Calculated properties

NbWCu2Al4 (space group C2) was studied in PET-OMAD-S (machine-learned potential), where its enthalpy of formation equals -0.12 eV atom⁻¹.